First-principles data

Compound & Case & Functional & Remark & Core-level O 1s binding-energy shift (relative to O bonded to 2 H in gaseous H2O, after adding the adsorbate-free surface's work function) [eV] & Initial-state part of the O 1s shift (relative to O bonded to 2 H in gaseous H2O, after adding the adsorbate-free surface's work function) [eV] & Final-state (screening) part of the O 1s shift (relative to O bonded to 2 H in gaseous H2O, after adding the adsorbate-free surface's work function) [eV] \\
\hline
Rh(111) (clean surface) & O atom (in C5H7CuO2; bonded to C and Cu; one of 2 alike) of the adsorbed product of the step Cu(acac)2 → Cu(acac)* + acac*, surface concentration Γ = 1.01 nm⁻² & r2SCAN ΔSCF on r2SCAN+rVV10 geometries & not checked against measurements; the product may have lower forms & -3.88 & 1.10 & -4.98 \\